formula, space group, case, functional, result
ordered AlSb₀.₁₂₅As₀.₈₇₅, #216, "substitutional O on the As site, ordered alloy, 24g site, 4 Al neighbours at a mean 2.47 Å", hybrid DFT (HSE06), "distance from the O atom to its nearest neighbour, Al (charge +1) 1.92 Å; displacement of the O atom from the lattice site (charge +1) 0.67 Å; distance from the O atom to its nearest neighbour, Al (charge -1) 1.76 Å; displacement of the O atom from the lattice site (charge -1) 1.01 Å"
YAl3N4, Cm, "interstitial O, an ordered alloy", DFT (r2SCAN), "distance from the O atom to its nearest neighbour, Al (charge +2) 1.73 Å"